Calculated properties

hydroxylated monoclinic HfO2(-111) (2.3 terminal OH nm⁻², 2.3 bridging OH nm⁻²), etch step *Hf + *OH + HF(g) → *Hf-F + H2O(g) (HF turning OH into H2O), 1.31 nm^2 surface supercell
functional: rev-vdW-DF2//r2SCAN+rVV10
remark: not checked against measurements; a better way to the gas may need less
desorption energy of the gaseous reaction product: 1.04 eV

Si(100)-(2×1):Cl with one Cl on each dimer atom, etch step (*Si)2(*SiCl)Si• + Br2(g) → (*Si)2(*SiCl)SiBr + Br(g) (the dangling bond taking Br from Br2), 1.18 nm^2 surface supercell
functional: RPBE//r2SCAN+rVV10
remark: not checked against measurements
desorption energy of the gaseous reaction product: 0.11 eV